crystal; space group; system; method; work function [eV]
tetragonal HfTiZnGa; I-4m2; (100) surface plane, 6.2 Å film; DFT-LDA; 4.14
rhombohedral Pd2Te3; R-3m; (11-20) surface plane, 4.0 Å film; r²SCAN; 5.03
orthorhombic HfPd2Cu; Pmmn; (100) surface plane, 9.1 Å film; r2SCAN+SOC; 4.46
KSrBi; -; (10-10)-oriented film, about 10 Å thick, with As for the outermost Bi; r²SCAN; 3.21
rhombohedral CoPt2Cu; R3m; (11-20) surface plane, 5.3 Å film; GGA-PBEsol; 5.06
LuZnSn2; -; (100)-oriented film, about 8 Å thick, with Y for the outermost Lu; SG4; 3.70
tetragonal LaIrGeN; P4/nmm; (100) surface plane, 12.1 Å film; r²SCAN; 3.18
cubic Mn2FeSn; F-43m; (110) surface plane, 8.4 Å film; HISS; 4.20